When an oxygen monovacancy complexed with hydrogen in an interstitial position in sinoite (Si2N2O) (charge -1, atom: N with 3 Si at 1.69 to 2.02 Å, 2.6 Å from the defect) is calculated with r2SCAN ΔSCF (remark: such values missed their lab check), the change in nitrogen 1s binding energy from its perfect-crystal value is -1.65 eV, the N 1s initial-state CLS vs. defect-free bulk is -1.27 eV and the ΔE_B(N 1s) due to final-state effects (vs. the pristine host) is -0.38 eV.

We ran r2SCAN on Mg-doped monoclinic ZrO2 (P21/c) with Mg on 3.12% of cation sites and charge-compensating vacancies on 1.56% of O sites (epitaxially strained to the (001) plane of the polar phase at +1% biaxial strain, in its own lowest-energy orientation, single Zr31MgO63 SQS) (remark: not checked against measurements) and found that its ε_r^S (static, mean) is 20.5, its out-of-plane static permittivity at fixed strain, long axis along the film normal and twofold axis in plane is 17.1, its mean high-frequency relative permittivity is 4.80, its minimum principal value of the static relative permittivity tensor at fixed strain is 16.9, its middle principal static relative permittivity at fixed strain is 22.0 and its largest principal static dielectric constant at fixed strain is 22.6.